Computed values

Task: estimate the RPBE//r2SCAN+rVV10 result for the reaction SiH4(g) → SiH3* + H* (dissociative adsorption) at two bonded surface atoms (bare Si and bare Si) on otherwise H-terminated Si(110) (cell cross-section 1.25 nm² parallel to the surface) (remark: r2SCAN+rVV10 missed its lab check on barriers).
Answer: surface reaction barrier from the adsorbed reactant, E_act 0.34 eV, ΔE‡ measured from the infinitely separated reactants 0.48 eV, reverse activation energy 2.16 eV and overall activation energy, largest rise from any state to a later one 0.48 eV

Q: What does optB88-vdW//r2SCAN+rVV10 give for the reaction OH* + PhCOOH → C7H5O2* + H2O (PhCOOH = benzoic acid) on amorphous SiO₂ with 4.1 OH/nm² (cell footprint 1.45 nm²) (remark: r2SCAN+rVV10 missed its lab check on barriers; an unconfirmed saddle; one patch of a glass that a learned potential made; the slab has a lower form)?
A: The ETS − EIS, with the adsorbed state as initial state (IS) is 1.20 eV and the transition-state level, with the zero of energy at the separated reactants is -0.43 eV.